Formula	Case	Method	Remark	Shortest Al-Rh distance from the solute [Å]	Bader charge of the Al solute [e]	Voronoi volume of the Al solute [Å³]
Al at the Σ9 (221)[1-10] symmetric tilt grain boundary in fcc Rh	most stable site, one solute atom per 0.87 nm²	r2SCAN	-	2.63	2.13	13.7
Rh(111)/Si-terminated 3C-SiC(111) coincidence interface containing Al	site of lowest segregation energy, one solute atom per 0.75 nm², near-coincidence match of 4:3 surface cells, in-plane rotation 30°, misfit accommodated by straining SiC 0.7% and 0.7%	r2SCAN	an idealized interface, with no sites tried inside the SiC	2.62	2.11	13.6